DFT results

Calculations on Sr₂BiSbO₆ (space group R-3) with HSE06+BSE yield a median of the energy distribution of optical transitions of 6.684 eV.
With DFT (PBEsol), we obtain for Li₃AgSc₄Se₈ (space group P-3m1) a computed direct gap Eg,dir of 0.565 eV.
Calculations on V₃Co (space group Pm-3n) (+2% biaxial strain in the (110) plane, other dimensions held) with DFT (PBEsol) yield a DOS within ~0.2 eV of EF of 0.805 states/eV per atom, an energy difference ΔE with respect to the unstrained lattice of 15.44 meV atom⁻¹ and an average in-plane normal stress (+ tensile, − compressive) of 9.727 GPa.
With PET-MAD-S 1.6 (machine-learned potential), we obtain for Cd9Li (space group Pmmm) a cell volume per atom of 20.8 Å³/atom.